DFT results

WC gives ErAgPb (P-62m, No. 189) an electronic density of states near the Fermi level (within about 0.2 eV) of 6.198 states/eV per atom, a spin polarization P close to the Fermi level of -92.93 % and a largest local magnetic moment (spin contribution) of 2.440 Bohr magnetons.
DFT (PBEsol) gives Ce2GaAl4Si (Amm2, No. 38) an electronic density of states near the Fermi level (within about 0.2 eV) of 1.419 states/eV per atom, a VRH shear modulus G of 51.61 GPa, an aggregate Young's modulus Y (VRH) of 127.8 GPa, a Poisson's ratio (Hill) of 0.238, a longitudinal acoustic velocity (polycrystalline average) of 5.361 km/s and a polycrystalline transverse sound velocity of 3.143 km/s.
DFT (LDA) predicts that HfPd6Sn (P4/mmm, No. 123) (at the lattice parameters of HfRh6Sn) has an electronic density of states near the Fermi level (within about 0.2 eV) of 0.174 states/eV per atom.
LAK gives WAu3 (Pmmn) an electronic density of states near the Fermi level (within about 0.2 eV) of 1.010 states/eV per atom.
hybrid DFT (HSE06) gives Ti4Ge3O (Cmmm, No. 65) an electronic density of states near the Fermi level (within about 0.2 eV) of 0.462 states/eV per atom.
HSEsol gives AuNi5 (C2/m, No. 12) (external pressure of 16 GPa) an electronic density of states near the Fermi level (within about 0.2 eV) of 0.253 states/eV per atom, a spin polarization P close to the Fermi level of -22.17 % and a largest local magnetic moment (spin contribution) of 1.089 Bohr magnetons.
DFT (r2SCAN) predicts that HfFeAl5 (P4/mmm) (-3.6% biaxial strain in the (110) plane, other dimensions held) (remark: doubtful: the average over energy may be far from the value at the Fermi level itself, and can even change the other way) has an electronic density of states near the Fermi level (within about 0.2 eV) of 0.344 states/eV per atom.
optB88-vdW gives WPdNi2Ge2 (P4mm, No. 99) an electronic density of states near the Fermi level (within about 0.2 eV) of 0.764 states/eV per atom.